[r2SCAN meta-GGA] Ca2(OH)2IBr [Cm, no. 8]: nearest neighbours (O–H) = 0.97 Å, nearest neighbours (Ca–O) = 2.30 Å, nearest neighbours (H–I) = 2.85 Å, nearest neighbours (Ca–Br) = 3.00 Å
[r²SCAN+U] InGaCr2O6 [R3, no. 146]: nearest neighbours (Ga–O) = 1.95 Å, nearest neighbours (Cr–O) = 1.97 Å, nearest neighbours (In–O) = 2.08 Å
[r²SCAN+rVV10] C10H8N4S [P3221]: nearest neighbours (C–H) = 1.08 Å, nearest neighbours (C–N) = 1.31 Å, nearest neighbours (C–C) = 1.37 Å, nearest neighbours (C–S) = 1.70 Å
[r2SCAN meta-GGA] ZrPd7 [I4/mmm]: nearest neighbours (Pd–Pd) = 2.79 Å, nearest neighbours (Zr–Pd) = 2.79 Å